Computed values

formula	space group	system	method	remark	result
monoclinic ZrO2	P21/c	Ni on Zr's site, net spin 2 μB at charge +2 and 1 μB at charge +1, in a metastable form at charge +1	HISS	the same atoms are lower as another defect; such values missed their lab check	vertical emission energy for radiative capture of an electron by the defect in charge state +2 3.87 eV
5-atom zinc cluster supported on monolayer HfS₂ in the 1T phase	-	unreacted on the surface	r2SCAN+rVV10	this method missed its lab check	heaped or upright form energy, taken relative to the flat-lying form 0.30 eV
bond scission in Si₃H₈* yielding SiH₃SiHSiH₃* + H* on Si-terminated NbSi₂(10-12) after adsorption of an additional 13.7 Si atoms nm⁻²	-	1.53 nm² surface supercell	harmonic transition-state theory on r2SCAN+rVV10//rev-vdW-DF2	the same calculation in rev-vdW-DF2 missed its lab check on clean surfaces' barriers; the layer has a lower arrangement that the search missed	log10(k_1/s⁻¹), forward step, T = 200 °C 6.7; log10(k_1/s⁻¹), forward step, T = 300 °C 7.6; log10(k_1/s⁻¹), forward step, T = 400 °C 8.2; log10 of the reverse rate coefficient in s⁻¹ per surface site at 300 °C, for unit coverages of the reacting species -1.9; reactive sticking coefficient at 300 °C (log10) -4.2
MoSi2	I4/mmm	stoichiometric crystal	r2SCAN + transition-state theory with r2SCAN vibrations	this method missed its lab check on diffusion in compounds; a lower path may exist; uses lower magnetic states in which it wasn't relaxed; may not be converged with the cell's size	E_a(D_f.u., ∥ c, 300 °C) for net transport of whole formula units, non-tracer 8.91 eV; log10[D_f.u. (cm² s⁻¹)] for net mass transport, not tracer diffusion, at 100 °C, ∥ c -117.1; log10[D_f.u. (cm² s⁻¹)] for net mass transport, not tracer diffusion, at 300 °C, ∥ c -75.1; log10[D_f.u. (cm² s⁻¹)] for net mass transport, not tracer diffusion, at 400 °C, ∥ c -63.5; c-axis Arrhenius prefactor of the net-transport diffusivity of formula units, non-tracer 2000 cm²/s; activation volume of the effective mass-transport diffusion coefficient of complete formula units, non-tracer, ∥ c 1.66 atomic volumes
non-crystalline In–Ga–Zn oxide with [In]:[Ga]:[Zn] = 10:1:1	-	O atom (bonded to 2 In and 1 Ga; 3.08 Å from the defect) at an O vacancy with one H 2.7 Å away (charge -1; as H on metal; the missing O was bonded to 3 In; the metals nearest to the vacant site are Ga at 1.6 Å, In at 2.1 Å, In at 2.1 Å, In at 2.2 Å and In at 3.9 Å)	HSE06 on r2SCAN geometries	such values missed their lab check; a learned potential made the glass; it may ionize in a larger cell; metals trap two of the electrons, and in HSE06 such forms are almost never as stable as charge +1	C_Q(¹⁷O) 5.65 MHz
reaction Ru(cod)(CO)3* → Ru(cyclo[CCH2CH2CHCHCH2CH2CH])(CO)3* + H* on Ru(0001) precovered with 1.3 cod per nm²	-	1.59 nm² cell, cod: 1,5-cyclooctadiene	optB88-vdW//rev-vdW-DF2	the same calculation in rev-vdW-DF2 missed its lab check on clean surfaces' barriers; only an estimate, as no saddle converged	E_a,app (from the gas-phase reactant) -3.26 eV; ΔE_TS relative to the clean surface (gas-phase reference for both) 0.17 eV
fluorinated (-111) facet of m-HfO₂ carrying 18.3 F per square nanometre	-	reaction HfCl4* → Hf vacancy + HfCl4(g) at a top Hf atom (originally bonded to 6 F; already out on the surface, 6.3 Å from its lattice site), 1.31 nm² cell of a rebuilt version of the surface	rev-vdW-DF2//r2SCAN+rVV10	not checked against measurements; a state may be metastable; includes a rearrangement of the surface; the surface has many rebuilt forms, and lower ones may exist; the surface is metastable, as it has a lower form	ΔE_des of the etch product 1.50 eV
low-cristobalite SiO₂(101) carrying 4.9 single (Q³) SiOH groups per 100 Å²	-	reaction O-Zr(MeCp)2(OMe)* + H2O → O-Zr(MeCp)2(OH)* + MeOH (co-reactant's ligand exchange; following O-H* + Zr(MeCp)2Me(OMe) → O-Zr(MeCp)2(OMe)* + CH4; the grafted Zr is bonded to one O of the surface), 1.63 nm² surface cell	rev-vdW-DF2//r2SCAN+rVV10	not checked against measurements	reactant adsorption energy (negative if bound) -0.50 eV; overall reaction energy ΔE (isolated reactants → isolated products) 0.03 eV; E(separated products) − E(separated reactants) at the best site found -0.05 eV; reaction energy from isolated reactants to adsorbed products (before desorption) -0.41 eV; E_des of the gas-phase product 0.44 eV
amorphous Ga-Zn-O with Ga:Zn = 5:1	-	O atom (neighbours Ga at 1.86 Å (which has 4 O), Ga at 1.86 Å (4 O), Ga at 1.95 Å (5 O)), defect-free cell from quench 4, reconstructed into a lower-energy geometry, 1 eV spectral smearing, energy scale anchored to the experimental peak of ZnO	LAK with a full core hole on r2SCAN geometries	such values missed their lab check; a learned potential made the glass	onset energy of the oxygen K-edge NEXAFS spectrum at the 0.25 Mb level 532.72 eV; centroid energy of the O K-edge absorption spectrum between 528 and 548 eV 538.83 eV; energy of the 1st of 5 peaks in the oxygen K-edge X-ray absorption spectrum 534.1 eV; energy of the 2nd of 5 maxima in the oxygen K-edge X-ray absorption spectrum 537.2 eV; energy of the 3rd of 5 absorption maxima at the oxygen K edge 538.7 eV; position of the 4th of 5 absorption peaks at the O K edge 543.6 eV
C₂H₅/Rh(111) with 1.9 EtCp nm⁻² preadsorbed	-	1.57 nm² surface supercell	rev-vdW-DF2	this method missed its lab check on clean surfaces; the clean surface's cell may differ in width	shift in adsorption energy vs. the clean surface (positive if weaker) 0.11 eV
gaseous Cr(CO)4(N2)	-	name: tetracarbonyl(dinitrogen)chromium	r2SCAN-D4//ωB97X-D3(BJ)	-	ionization energy without geometry relaxation 8.29 eV
w-aluminium nitride	-	Zr_Al-Nᵢ pair, charge -2, Cs symmetry, local vibrational mode: the 3rd highest of 3, mostly of atoms other than the defect's N	DFT (r2SCAN)	-	mode localization by kinetic energy fraction on the more strongly participating of 2 N neighbors 2.31 Å from the defect's N 0.70; fractional contribution to the mode kinetic energy from an Al atom in the neighbourhood of the defect 0.12; fractional contribution of the defect's nitrogen atom to the kinetic energy of the mode 0.06; mode KE fraction on an N neighbour at 2.31 Å from the defect N (lower value of 2 such neighbours) 0.06
amorphous InGaZnO₄ with a surface OH density of 6.9 nm⁻²	-	reaction O-ZnCl* + H2O → O-Zn(OH)* + HCl (co-reactant's ligand exchange; following O-H* + ZnCl2 → O-ZnCl* + HCl; the grafted Zn is bonded to one O and one OH of the surface), 1.16 nm² surface cell	r2SCAN+rVV10	one patch of a glass that a learned potential made	d_Zn–O (newly formed bond, final state) 1.87 Å
aniline adsorbed on amorphous Si3N4 with 4.3 F and 4.3 NH per nm²	-	coverage 0.86 per nm², intact	HSE06-D3//r2SCAN+rVV10	not checked against measurements; one small patch, and a learned potential made the glass; the surface is metastable, as it has a lower form	binding energy to the surface (negative if bound) -1.01 eV
amorphous Ga-Zn-O with Ga:Zn = 2:1	-	Ga atom (with a share of the trapped electrons; neighbours O at 1.87, 1.94 and 1.95 Å; nearest metal Zn at 2.33 Å; 5.92 Å from the defect) at interstitial H (charge -1; as a hydroxyl; nearest metals Zn at 2.3 Å, Ga at 2.4 Å, Zn at 2.9 Å, Ga at 2.9 Å and Ga at 3.1 Å)	LAK on r2SCAN geometries	such values missed their lab check; a learned potential made the glass; metals trap two of the electrons; includes a lasting rearrangement of the glass	NQCC C_Q for Ga-71 -26.3 MHz; quadrupole asymmetry parameter η 0.17
hydrogen-passivated germanium (110) surface outside the reaction site	-	reaction GeH3SiH3(g) → GeH2SiH3* + H* (dissociative adsorption) at two bonded surface atoms (bare Ge and bare Ge), surface cell area 1.36 nm²	transition-state theory on r2SCAN+rVV10	this method missed its lab check on barriers	log₁₀ of the rate of crossing the barrier from the gas, per free site, in s⁻¹, at p = 1 Torr and T = 300 °C -1.0; log₁₀ of the rate of crossing the barrier from the gas, per free site, in s⁻¹, at p = 1 Torr and T = 400 °C -0.6; log₁₀ of the rate of crossing the barrier from the gas, per free site, in s⁻¹, at p = 1 Torr and T = 500 °C -0.3; log10 of the surface reaction rate constant in s⁻¹, starting from the adsorbed state, at 300 °C 6.5; log10 of the surface reaction rate constant in s⁻¹, starting from the adsorbed state, at 400 °C 7.4; log10 of the surface reaction rate constant in s⁻¹, starting from the adsorbed state, at 500 °C 8.0
cubic rhodium aluminide	Pm-3m	molybdenum diffusion via vacancies, on the Rh sublattice, in a pair with one Rh vacancy	DFT (r2SCAN)	not checked against measurements; activation energies built on it missed their lab check	activation energy for migration in three dimensions 3.51 eV; highest transition-state energy among the impurity hops, referenced to the ground-state impurity–vacancy complex 3.51 eV
reaction Zr(CH3)2(Cp)* → Zr(CH3)(Cp)* + CH3* on Si-terminated ZrSi2(021) (axes c < a < b)	-	-	r2SCAN+rVV10//rev-vdW-DF2	the same calculation in rev-vdW-DF2 missed its lab check	intrinsic activation energy of the surface step, from the adsorbed reactant 0.22 eV
gaseous WCl	-	name: tungsten monochloride	binary-encounter-Bethe (BEB) theory on G0W0 levels//ωB97X-D3(BJ)	not checked against measurements	total ionisation cross section σ_ion for 10 eV electrons 0.676 Å²; total ionisation cross section σ_ion for 12 eV electrons 1.66 Å²; total ionisation cross section σ_ion for 15 eV electrons 3.63 Å²; total ionisation cross section σ_ion for 20 eV electrons 6.16 Å²; total ionisation cross section σ_ion for 30 eV electrons 8.92 Å²; total ionisation cross section σ_ion for 50 eV electrons 10.5 Å²
monoclinic hafnium dioxide	-	S_O-Cuᵢ pair, charge 0, spin 1/2, on the O site with 3 Hf at a mean 2.08 Å, about C1 symmetry, nucleus: Cu with 2 O at 1.98 to 2.31 Å, 1 S at 2.20 Å and 4 Hf at 2.65 to 2.84 Å, part of the defect and with the most spin	r2SCAN on HSE06 geometries	this charge is never the stable one	atomic spin population (Voronoi partitioning) 0.278 electrons
cubic scandium(III) oxide	Ia-3	Pb_Sc defect, substitutional site 8a, coordination number 6 with O ligands, mean bond length at the site 2.12 Å	DFT (r2SCAN)	-	d_NN(Pb–O) at q = +1 2.15 Å; displacement of Pb from the lattice site in charge state +1 0.00 Å
Al(CH₃)₂Cl₂* + NiCl* → Al(CH₃)Cl₂* + Ni(CH₃)Cl* step on the (10-11) surface of Ni₂Al₃ with Al termination	-	-	RPBE//rev-vdW-DF2	this method puts whole depositions too far uphill	ΔE_rxn (species adsorbed separately) -0.29 eV
migration of the F atom from a deeper site toward the Si-terminated (011) surface of IrSi	-	b<a<c, 1.3 F/nm², from the preferred site 2.15–4.3 Å below the surface up to the preferred site no deeper than 2.15 Å	BEEF-vdW + harmonic transition-state theory on rescaled rev-vdW-DF2 geometries and vibrations	not checked against measurements; a whole plane shifted sideways, so it may depend on the slab's size	decadic logarithm of the 200 °C rate coefficient in s⁻¹ 8.1; decadic logarithm of the 300 °C rate coefficient in s⁻¹ 8.9; decadic logarithm of the 400 °C rate coefficient in s⁻¹ 9.5
gaseous MgCp2(NH3)	-	name: amminebis(cyclopentadienyl)magnesium	ωB97X-D3(BJ)	-	shortest center-to-ligand Mg-C distance 2.358 Å; maximum centre-to-ligand Mg–C distance 2.533 Å; distance between Mg and N 2.201 Å; angle at Mg between the Cp ring centers 147 deg; minimum cyclopentadienyl–magnesium–nitrogen angle 105 deg; largest cyclopentadienyl–Mg–N angle 108 deg
bare Re(0001)	-	reaction N2H4 → NHNH2* + H* (dissociative adsorption), 1.05 nm² cell	r2SCAN+rVV10	-	Bader charge of the reacting N atom at the transition state -0.77 e; Bader charge of the reacting H atom at the transition state 0.01 e
wurtzite gallium mononitride	P6₃mc	Fe_Ga-Nᵢ pair, charge 0, spin 2, about Cs symmetry, nucleus: Ga with 4 N at 1.93 to 1.96 Å, 3.18 Å from the atom with the most spin, mean of 2 alike	DD-PBE0 on HSE06 geometries	the isotropic part lacks core polarization	⁶⁹Ga isotropic hyperfine coupling 6.43 MHz; axial hyperfine coupling constant b of ⁶⁹Ga (with A∥ = a + 2b) 0.97 MHz
OH/H-terminated Si(100)-(2×1) (one of each per dimer, all OH on the same side of the dimer row)	-	Hf atom (in a molecule with no bond to the surface; bonded to 3 N and 5 C) of intact adsorbed HfCp(NMe2)3, coverage 0.85 × 10¹⁴ cm⁻²	r2SCAN on r2SCAN+rVV10 geometries	the surface is metastable, as it has a lower form	Hf Bader charge (ground state) 2.28 e; Hf Bader charge (core-hole state, incl. hole charge) 2.23 e; change in adsorbate Bader electron population from the ground state to the core-hole state (overestimates electron transfer) 0.10
the reaction Al(CH3CH(CH2)CH3)3* → Al(CH3CH(CH2)CH3)2* + CH3CH(CH2)CH3* on Al/Ni-terminated NiAl(110) precovered with 1.8 PF3 per nm²	-	1.64 nm² cell	rev-vdW-DF2	this method missed its lab check on clean surfaces' barriers; an adsorbed state may be short-lived; the saddle has no imaginary mode on a rigid slab	intrinsic activation energy of the surface step, from the adsorbed reactant 0.23 eV
HO₂⁻-mediated oxidation of the Si-Si bond of SiF₃-Si(GeH₃)₃ (cluster model for SiGe) in water	-	with 3 extra water molecules treated explicitly, 1 mol L⁻¹ etchant, oxidation via a multistep mechanism	r2SCAN-D4/SMD//B3LYP-D4	this method missed its lab check	ΔG of the reactant complex vs. separated reactants (25 °C) 18.9 kJ mol⁻¹; G(adduct intermediate) − G(separated reactants) at 25 °C -57.3 kJ mol⁻¹; free energy of the second transition state (Si–O bond forming, Si–Si and O–O bonds breaking, hydrogen transfer) with respect to the isolated reactants at 25 °C -60.9 kJ mol⁻¹; G(product complex) − G(separated reactants) at 25 °C -563.4 kJ mol⁻¹
Nb-doped α-Ga₂O₃ (R-3c) with 3.12% of the Ga sites substituted (1.3×10²¹ cm⁻³)	-	periodic neutral impurities, r2SCAN lattice of the undoped host, spin-orbit coupling neglected	HSE06 on r2SCAN geometries	not checked against measurements	first moment of the majority-spin Nb d-derived conduction-band level, measured from the VBM 6.37 eV; low-energy edge of the majority-spin niobium d level in the conduction band, referenced to the valence band top 6.34 eV; maximum energy of the majority-spin Nb d-like conduction-band resonance above E_VBM 6.38 eV; electron filling of the spin-majority Nb d-derived level in the conduction band 0.0 %; localisation on the Nb atom of the majority-spin Nb d band in the conduction band 79 %
amorphous In-Ga-O with In:Ga = 1:1	-	O atom (bonded to 2 In and 1 Ga at 1.82 to 2.13 Å), quenched structure 5, no defects	DFT (r2SCAN)	such values missed their lab check; a learned potential made the glass	C_Q(¹⁷O) 4.95 MHz; quadrupole asymmetry parameter η 0.73
Al(C2H5)2(acac) adsorbed on Al/Cu-terminated η2-CuAl(001) (axes b < c < a)	-	acac: acetylacetonate	rev-vdW-DF2	this method missed its lab check	ΔE_ads (negative for stable adsorption) -2.28 eV; ΔE_f [Al(s), CH₄(g), H₂O(g), H₂(g) reference] 3.95 eV